Formula, Symmetry, Case, Theory, Remark, Result, observed
CsTaN₂, Fd3̄m, keeping the CsVN₂ lattice, LDA, without LO-TO splitting, maximum zone-center phonon frequency (no LO-TO splitting) 1504 cm⁻¹, -
Cr₂Co, Fd3̄m, -, AM05, -, DOS near EF (about ±0.2 eV) 1.091 states/eV per atom, -
Na3HF2, P-3m1, -, PET-MAD-S 1.6 (machine-learned potential), -, C44 31.38 GPa; Hill-averaged Poisson ratio 0.189; polycrystalline longitudinal sound velocity 5.681 km s⁻¹; S-wave velocity of the polycrystalline material 3.519 km s⁻¹; Debye temperature derived from elastic moduli 497.8 K, -
BeMg₃SeTeS₂, Cm, -, r2SCAN, doubtful, hole eff. mass (directional harmonic avg.) 0.591 m0, -
GaAl₄PAs₄, Imm2, under 1.5 GPa pressure, r2SCAN, -, calculated minimum direct band gap 1.857 eV, -
Cs2KZrOH5, I4mm, +0.5% uniaxial strain along [100], MACE-MPA-0 (machine-learned potential), -, energy difference ΔE with respect to the unstrained lattice 0.047 meV atom⁻¹; axial stress under uniaxial loading (tensile positive) 0.140 GPa, -
Tl4H4TeSe3, P1, -, PBEsol+D3(BJ), doubtful: it includes the strain energy of another functional's geometry, energy relative to the composition-weighted average of TlHSe and TlHTe in their P1̄ forms 3.071 meV atom⁻¹, -
Mg₆Ga₂N, Fm3̄m, -, rev-vdW-DF2, -, heat of formation -0.31 eV atom⁻¹, -
NaCaLuH₆, P6̄, biaxially strained by -1.5% in the (0001) plane, r²SCAN+SOC, -, energy difference ΔE with respect to the unstrained lattice 1.837 meV atom⁻¹; ⟨σ∥⟩ (tension positive) -1.868 GPa, -
PbZnSSe, P63mc, at 3 GPa, r²SCAN-L, -, calculated minimum direct band gap 1.778 eV, -
Ag₂CdPbTe₄, I4̄2m, -, PBEsol, -, lowest ω_opt(Γ) (< 0 if imaginary) 28.41 cm⁻¹, -
B19 TiNi, -, -, TPSS, doubtful: it relaxed to a cell whose proportions differ from the given one's by over 8%, heat of formation -0.37 eV atom⁻¹, TiNi (phase not stated): formation enthalpy = -67.8 kJ/mol
MoWO₄Cl₄, Pm, -, SCAN+rVV10, doubtful, hole eff. mass (directional harmonic avg.) 1.796 m0, -
Ti₂Pb, Cmcm, -, HSE06, doubtful: it relaxed to a cell whose proportions differ from the given one's by over 8%, B0 112 GPa, -
YZnPO, P4/nmm, -, r2SCAN, -, heat of formation -2.08 eV atom⁻¹, -
CaYSb, P4/nmm, keeping the CaScSb lattice, r2SCAN, -, DOS near EF (about ±0.2 eV) 0.673 states/eV per atom; Drude plasma energy ħω_p averaged over directions 1.578 eV; Drude ħω_p (ab-plane component) 1.664 eV; mean ρ0 × λ over crystal directions 52.28 10⁻¹⁶ Ω m²; product of resistivity and electron mean free path in the ab plane 45.43 10⁻¹⁶ Ω m², -
MgCdZnO3, Imm2, -, HISS+SOC, -, calculated minimum direct band gap 3.108 eV, -
TiSiC₂, P6₃mc, under 10 GPa pressure, PBEsol, -, mean atomic volume 11.0 Å3/atom, -
Hf₃TiIn, Imm2, -, LDA, doubtful: it includes the strain energy of another functional's geometry, energy relative to the composition-weighted average of Ti₄In and Hf₄In in their Immm forms 4.668 meV atom⁻¹, -
La₃Au₃Sb₂AsH₃, R3, -, HSE06, -, heat of formation -0.87 eV atom⁻¹, -
Li₂BaCaSb₂, P3̄m1, -, r2SCAN, -, lowest ω_opt(Γ) (< 0 if imaginary) 71.16 cm⁻¹, -
Sr₂CuAg₃Te₄, C222, -, WC, -, hole eff. mass (directional harmonic avg.) 0.444 m0, -
RbKN2F, C2/m, -, PET-MAD-S 1.6 (machine-learned potential), -, heat of formation -1.28 eV atom⁻¹, -
GaAl4P5, I-4m2, -, GFN1-xTB (tight binding), -, C44 48.45 GPa; Hill-averaged Poisson ratio 0.265; Vickers hardness (empirical model) 5.649 GPa; polycrystalline longitudinal sound velocity 6.766 km s⁻¹; S-wave velocity of the polycrystalline material 3.829 km s⁻¹; Debye temperature derived from elastic moduli 454.9 K, -
Ti₃Ag, Pm3̄n, -, r²SCAN-L, -, DOS near EF (about ±0.4 eV) 1.283 states/eV per atom, -
YRhPO, P4/nmm, -, SevenNet-l3i5 (machine-learned potential), without LO-TO splitting, maximum zone-center phonon frequency (no LO-TO splitting) 525 cm⁻¹, -
TiCoAgCu, P4mm, -, OFR2, -, mean atomic volume 13.5 Å3/atom, -
Pb₂ZnI₆, P3̄1m, -, PET-OMAD-S+D3(BJ) (machine-learned potential), -, mean atomic volume 35.6 Å3/atom, -
LaSnN, P4/nmm, -, MS2, -, calculated bandgap energy 0.00 eV, -
PbFe₂S₄, I4/m, -, HSE03, -, magnetic moment 0.00 Bohr magnetons per atom, -
MoN₂, P6̄m2, under 8 GPa pressure, r2SCAN, -, relative volume change -2.237 %, -
Zr₂MnFeRu₄, I4/mmm, -, PET-OMat-S (machine-learned potential), -, lowest ω_opt(Γ) (< 0 if imaginary) 88.89 cm⁻¹, -